First-principles data

## SmRhSi3 (space group I4mm)
DFT (r2SCAN) results
field gradient Vzz (Rh): -3.36 ×10²¹ V/m²
field gradient's asymmetry (Rh): 0.00

## Pt3AuSn6 (space group R-3m)
DFT (r2SCAN) results
mean Bader charge (Pt): -1.22 e
mean Bader charge (Au): -0.59 e
mean Bader charge (Sn): 0.71 e

## Co3GeSb5 (space group P2/m)
DFT (r2SCAN) results
net moment: 0.03 μB per atom

## KIr2As2 (space group I4/mmm)
DFT (r2SCAN) results
resistivity times mean free path along worst axis: 111 ×10⁻¹⁶ Ω m²

## Sr2YIn3 (space group Cmmm)
DFT (r2SCAN) results
absorption of a small sphere in water (400 to 700 nm): 20 μm²/μm³
absorption of a small sphere in water (700 to 1350 nm): 6.7 μm²/μm³

## Sr3Pd4Bi2Sb2 (space group P-3m1)
r2SCAN+rVV10 results
shear modulus: 24.7 GPa
Young's modulus: 65.6 GPa
Poisson ratio: 0.33
density: 8.07 g/cm³
hydrostatic bulk modulus: 59.7 GPa
universal anisotropy index: 0.31

## Y4Sb3Te (space group Pmmm)
r2SCAN+rVV10 results
unscreened plasma energy of free electrons: 3.55 eV
lowest plasmon: 0.94 eV
width of clear window above plasmon: 0.00 eV
sunlight absorbed by an opaque piece: 63 %
daylight through a 10 nm film: 39 %
width of hyperbolic range: 0.00 eV

## InGa2UBr8 (space group P2/m)
r2SCAN+rVV10 results
energy above hull: 126 meV/atom
cohesive energy: 3.23 eV/atom
density: 4.71 g/cm³
formation energy with spin-orbit coupling: -1.004 eV/atom

## Cs4Co3F10 (space group P-1)
r2SCAN+U results
mean Bader basin volume (Cs): 33.8 Å³
mean Bader basin volume (Co): 9.2 Å³
mean Bader basin volume (F): 14.8 Å³

## K2HgZn2Br6 (space group P-1)
r2SCAN+rVV10 results
electrons per atom (filled shells, Br 4p): 5.7
band centre from the valence band top (filled shells, Br 4p): -2.06 eV

## Mg4In4Sn5 (space group I4/m)
DFT (r2SCAN) results
remark: elastically unstable
density: 5.96 g/cm³

## LaCr2AmO6 (space group Pmc2_1)
r2SCAN+U shifted to the HSE06 gap results
refractive index at 589 nm (along a): 2.20
refractive index at 589 nm (along b): 2.24
refractive index at 589 nm (along c): 2.24